According to PBE, Cr<sub>3</sub>Fe<sub>2</sub>S<sub>6</sub> (R-3, No. 148) has a maximum magnetic moment on an individual atom of 2.86 Bohr magnetons, a net magnetization of 0.14 T, a spin polarization ratio at the Fermi energy (absolute value) of 96 % and a magnetic energy difference ΔE = E<sub>other</sub> − E<sub>FM</sub> (lowest-energy other order) of -132 meV per magnetic atom. According to r²SCAN, CrMnO<sub>6</sub>Sb (P312, No. 149) has a maximum magnetic moment on an individual atom of 2.42 Bohr magnetons, a net magnetization of 0.00 T and a magnetic energy difference ΔE = E<sub>other</sub> − E<sub>FM</sub> (lowest-energy other order) of -30.7 meV per magnetic atom.